Calculations on Ba2TaAs3 [Cmcm] (for T = 300 K) with r2SCAN+rVV10 (remark: metallic, and in good metals electrons carry most of the heat; the lattice part leaves out scattering by electrons, so may be too high) yield a lattice thermal conductivity within one 100 nm grain (a) of 1.5 W/(m K), a lattice thermal conductivity within one 100 nm grain (b) of 1.5 W/(m K) and a lattice thermal conductivity within one 100 nm grain (c) of 2.6 W/(m K).
With r2SCAN, we obtain for ZnBeS2 [P3m1] (for T = 600 K) a lattice thermal conductivity within one 100 nm grain (a) of 7.7 W/(m K), a lattice thermal conductivity within one 100 nm grain (b) of 7.7 W/(m K) and a lattice thermal conductivity within one 100 nm grain (c) of 4.4 W/(m K).
With r2SCAN+U, we obtain for tusionite (MnSn(BO3)2) (for T = 600 K) a lattice thermal conductivity within one 100 nm grain (a) of 4.7 W/(m K), a lattice thermal conductivity within one 100 nm grain (b) of 4.7 W/(m K) and a lattice thermal conductivity within one 100 nm grain (c) of 2.8 W/(m K).
With r2SCAN, we obtain for calcium zirconium trioxide [R-3] (for T = 300 K) a lattice thermal conductivity within one 100 nm grain (a) of 6.7 W/(m K), a lattice thermal conductivity within one 100 nm grain (b) of 6.7 W/(m K) and a lattice thermal conductivity within one 100 nm grain (c) of 4.8 W/(m K).
With r2SCAN+rVV10, we obtain for InGa2Sb3 [Cc] (for T = 600 K) a lattice thermal conductivity within one 100 nm grain (a) of 2.9 W/(m K), a lattice thermal conductivity within one 100 nm grain (b) of 2.6 W/(m K) and a lattice thermal conductivity within one 100 nm grain (c) of 2.8 W/(m K).
With r2SCAN+rVV10, we obtain for gallium oxide chloride [Pmmn] (for T = 300 K) a lattice thermal conductivity within one 100 nm grain (a) of 8.4 W/(m K), a lattice thermal conductivity within one 100 nm grain (b) of 7.8 W/(m K) and a lattice thermal conductivity within one 100 nm grain (c) of 0.63 W/(m K).
With r2SCAN, we obtain for Sr3MgPtO6 [R-3c] (for T = 300 K) a lattice thermal conductivity within one 100 nm grain (a) of 3.4 W/(m K), a lattice thermal conductivity within one 100 nm grain (b) of 3.4 W/(m K) and a lattice thermal conductivity within one 100 nm grain (c) of 5.0 W/(m K).
With r2SCAN+rVV10, we obtain for γ′-gallium monoselenide [R-3m] (for T = 600 K) a lattice thermal conductivity within one 100 nm grain (a) of 6.1 W/(m K), a lattice thermal conductivity within one 100 nm grain (b) of 6.1 W/(m K) and a lattice thermal conductivity within one 100 nm grain (c) of 0.50 W/(m K).